Q: What does DFT-r2SCAN give for Sc2NbRh5B2 [P4/mbm]?
A: The enthalpy of formation is -0.81 eV per atom.